Computed values

Ba2IrPt3Ge4 [No. 115] by r²SCAN -> magnitude of the Ir spin magnetic moment with spin-orbit coupling 0.16 μB
NaCeMnWO6 [No. 160] by r²SCAN+U -> electron density-of-states effective mass 7.1 m_0, effective density of states for electrons at room temperature 4.8e+20 per cm³, energy separation to the next conduction band of the same spin 0.06 eV, mh* 0.96 m_0, valence-band density-of-states effective mass 2.1 m_0, hole effective density of states (Nv) at room temperature 7.8e+19 per cm³
Y3Au4Ge2 [No. 12] by r²SCAN -> electronic density of states at the Fermi level N(EF) 0.27 per eV per atom
Ruddlesden-Popper Ba2ZrO4 by HSE -> calculated Eg 4.61 eV
Sc5Ru6Al [Immm] by r²SCAN -> worst-axis resistivity scaling figure of merit ρ0 × λ 15.1 ×10⁻¹⁶ Ω m²
Cs2MgBr4 [No. 139] by HSE -> calculated direct band gap 5.23 eV, calculated band gap with SOC 4.93 eV
ZrSnTe [No. 129] by r²SCAN -> number of electrons in occupied 5s states per Te atom 1.7, occupied Te 5s band centre relative to EF -12.15 eV, number of electrons in occupied 5p states per Te atom 4.4, occupied Te 5p band centre relative to EF -3.84 eV
SrWO4 [No. 14] by r²SCAN -> 46 component of the elastic stiffness tensor in Voigt notation -6.5 GPa
Zr4MoPd3 [P4/mmm] by r²SCAN -> small-sphere absorption in water over the 400–700 nm range 19 μm²/μm³, small-sphere absorption in water over the 700–1350 nm range 4.8 μm²/μm³
KLuTe2 [P63/mmc] by r²SCAN+rVV10 -> mean atomic volume 33.8 Å3/atom
Rb3TiF6 [P-1] by r²SCAN+U -> electron effective mass at 21° from [11−1] 41 m_0
Na2BeBr4 [No. 62] by r²SCAN+rVV10 -> Be–Br nearest-neighbor distance 2.17 Å, Na–Br nearest-neighbor distance 2.87 Å
VZn2Al [No. 123] by r²SCAN -> 11 component of the elastic stiffness tensor in Voigt notation 197 GPa, 12 component of the elastic stiffness tensor in Voigt notation 65.0 GPa, 13 component of the elastic stiffness tensor in Voigt notation 54.6 GPa, 33 component of the elastic stiffness tensor in Voigt notation 192 GPa, 44 component of the elastic stiffness tensor in Voigt notation 102 GPa, 66 component of the elastic stiffness tensor in Voigt notation 99.0 GPa
HgSb2 [No. 63] by r²SCAN+rVV10 -> width of the hyperbolic frequency range 0.00 eV, average interband ε₂ between 800 and 2500 nm 32
Na3PtSc3O8 [No. 166] by r²SCAN -> calculated direct band gap 2.47 eV, calculated band gap with SOC 2.37 eV
CaPb3I8 [No. 166] by r²SCAN+rVV10 -> Ca–I nearest-neighbor distance 3.14 Å, Pb–I nearest-neighbor distance 3.23 Å
Mg7Zr [No. 187] by r²SCAN -> interstitial electron count per f.u. 0.62
LiTlUS3 [No. 63] by r²SCAN -> Li–S nearest-neighbor distance 2.39 Å, U–S nearest-neighbor distance 2.71 Å, Tl–S nearest-neighbor distance 3.18 Å
Zr3TaNi2 [No. 42] by r²SCAN -> average volume of zirconium atoms by Bader partitioning 16.2 Å3, average volume of tantalum atoms by Bader partitioning 22.5 Å3, average volume of nickel atoms by Bader partitioning 16.7 Å3
BaCa19 [No. 123] by r²SCAN (remark: metallic, and in good metals electrons carry most of the heat) -> B/G 2.03, longitudinal speed of sound 4.08 km s⁻¹, transverse sound velocity 2.23 km s⁻¹, mean sound velocity vm 2.48 km s⁻¹, TD 209 K, κ_min 0.38 W/(m K)
La4Ir3 [No. 166], recoil-free γ-ray resonance absorption by iridium-193 by r²SCAN -> average isomer shift relative to Ir metal 2.50 mm/s
Sr2MnCmO6 [No. 14] by r²SCAN+U -> density of states at the Fermi energy including spin-orbit interaction 0.34 per eV per atom
Sc4P2SeS [No. 119] by r²SCAN -> mean atomic volume 18.9 Å3/atom
Sr6Bi2PI3 [No. 12] by r²SCAN+rVV10 -> average volume of strontium atoms by Bader partitioning 21.8 Å3, average volume of bismuth atoms by Bader partitioning 58.8 Å3, average volume of phosphorus atoms by Bader partitioning 45.2 Å3, average volume of iodine atoms by Bader partitioning 55.3 Å3